Formula	Symmetry	System	Theory	Remark	Result
monoclinic HfO2	-	H interstitial next to F incorporated on the O sublattice, charge -1, spin 1/2, on the O site with 3 Hf at a mean 2.08 Å, about C1 symmetry, nucleus: F with 1 H at 2.14 Å and 3 Hf at 2.18 to 2.27 Å, part of the defect, 2.19 Å from the atom with the most spin	HSE06 hybrid DFT	this charge is never the stable one; in a test radical the isotropic part was over 25% off the all-electron value	isotropic ¹⁹F hyperfine coupling constant 13.2 MHz; anisotropic hf coupling A_aniso of ¹⁹F (A∥ = A_iso + 2A_aniso) 4.91 MHz
InGaZnO4	P2/m	Ir on Ga's site, Ga and Zn ordered in rows, charge +2, atom: Ga with 5 O at 1.86 to 2.39 Å, 3.2 Å from the defect	PBEsol ΔSCF on r2SCAN geometries	such values missed their lab check, which had only other elements	Ga 2p binding energy shift with respect to the pristine bulk 0.80 eV
amorphous In-Zn oxide (In:Zn = 1:1)	-	Zn atom (bonded to 5 O at 1.95 to 2.20 Å), defect-free, quenched sample 2	LAK on r2SCAN geometries	such values missed their lab check; a learned potential made the glass	nuclear quadrupole coupling constant C_Q of ⁶⁷Zn 12.2 MHz
Ru	P63/mmc, no. 194	freestanding (10-10) thin film (t = 0.7 nm), atomic layers: 6, termination: Ru on both faces, cut 0.78 Å above the adjacent layer, top-face adsorbate: ordered O, 8.7 at./nm², temperature: 300 K, transport direction: [0001]	RPBE on rescaled r2SCAN geometries	not checked against measurements; functionals differ widely on its moments	ballistic-limit G/W (chemical potential shift Δμ = -0.2 eV) 5.87 G₀/nm; ballistic-limit G/W (chemical potential shift Δμ = -0.1 eV) 6.06 G₀/nm; ballistic-limit G/W (chemical potential shift Δμ = +0.1 eV) 6.80 G₀/nm; ballistic-limit G/W (chemical potential shift Δμ = +0.2 eV) 6.61 G₀/nm
Au2Ga2In	P63/mmc, no. 194	-	HSE06 hybrid DFT	not checked against measurements	G/A (ballistic) across (0001) 0.481 ×10¹⁵ S/m²; G/A (ballistic) across (10-10) 0.687 ×10¹⁵ S/m²; G/A (ballistic) across (11-20) 0.698 ×10¹⁵ S/m²; G/A (ballistic) across (10-11) 0.674 ×10¹⁵ S/m²; orientation-averaged ballistic conductance per unit area 0.617 ×10¹⁵ S/m²
the gas-phase reaction YFCl2 → YCl2 + F	-	-	CCSD(T)//PBE0-D3(BJ)	not checked against measurements	enthalpy of bond dissociation at 298 K 657.2 kJ/mol
diamond cubic Si	Fd-3m, no. 227	Nb interstitial, charge +2, spin 3/2, about Td symmetry, nucleus: Si with 4 Si at 2.34 to 2.44 Å and 1 Nb at 2.49 Å, 2.49 Å from the atom with the most spin, mean of 4 alike	PBEsol on HSE06 geometries	sensitive to the k-mesh; the isotropic part lacks core polarization	Si-29 contact hyperfine constant -2.04 MHz; axial component b of the ²⁹Si hyperfine tensor (A∥ = a + 2b) 0.27 MHz
Al3Ru2	I4/mmm, no. 139	antisite Ru on the Al sublattice, Wyckoff position 2a of Al	PBEsol + dilute-defect thermodynamics	not checked against measurements	low-T effective defect formation energy, E_f^eff, for the on-stoichiometry crystal 1.82 eV